{"compound": "BaAuCu", "space_group": "P-6m2", "system": "cadmium at the gold position (Cd_Au), 1 in 8", "method": "DFT-r2SCAN", "remark": "doubtful", "energy of substitution [eV]": 1.1}
{"compound": "Pd2Au2Al", "space_group": "I4/mmm", "system": "zinc at the aluminum position (Zn_Al), 1 in 5", "method": "DFT (LDA)", "remark": "doubtful: it includes the strain energy of another functional's geometry", "energy of substitution [eV]": 0.9}
{"compound": "strontium hexaboride", "space_group": "Pm-3m", "system": "potassium at the strontium position (K_Sr), 1 in 8", "method": "DFT (LDA)", "remark": "doubtful: it includes the strain energy of another functional's geometry", "energy of substitution [eV]": 2.6}
{"compound": "tetragonal WO3", "space_group": "P4/ncc", "system": "Co substituting for W, 1 in 8", "method": "DFT-HSE06", "remark": "doubtful: it includes the strain energy of another functional's geometry", "energy of substitution [eV]": 9.4}
{"compound": "RuO2", "space_group": "P42/mnm", "system": "Ge substituting for Ru, 1 in 8", "method": "optB88-vdW", "remark": "doubtful: it includes the strain energy of another functional's geometry", "energy of substitution [eV]": -0.8}
{"compound": "PdGeSe3", "space_group": "C2/m", "system": "iodine at the selenium position (I_Se) (site 1 of 3), 1 in 18", "method": "PET-OMat-S (machine-learned potential)", "remark": "doubtful: it includes the strain energy of another functional's geometry", "energy of substitution [eV]": 0.3}
{"compound": "C15 ZrCo2", "space_group": "Fd-3m", "system": "Y substituting for Zr, 1 in 8", "method": "r2SCAN+rVV10", "energy of substitution [eV]": 0.7}
{"compound": "Sc3HfPd4", "space_group": "R-3m", "system": "niobium at the hafnium position (Nb_Hf), 1 in 4", "method": "PET-MAD-S 1.6 (machine-learned potential)", "energy of substitution [eV]": 1.4}
{"compound": "silver thiophosphate", "space_group": "Pmn2_1", "system": "cobalt at the silver position (Co_Ag) (site 2 of 2), 1 in 12", "method": "PET-OMat-S (machine-learned potential)", "energy of substitution [eV]": 0.6}
{"compound": "HfV2B6", "space_group": "P-31m", "system": "gallium at the boron position (Ga_B), 1 in 18", "method": "DFT-r2SCAN", "remark": "doubtful", "energy of substitution [eV]": 3.7}
{"compound": "Sc3ZrGe2C2", "space_group": "P3m1", "system": "hafnium at the zirconium position (Hf_Zr), 1 in 4", "method": "DFT-r2SCAN", "energy of substitution [eV]": -0.1}
{"compound": "Mg3Zn5S7Se", "space_group": "P3m1", "system": "aluminum at the zinc position (Al_Zn) (site 5 of 5), 1 in 15", "method": "DFT-r2SCAN", "energy of substitution [eV]": 1.3}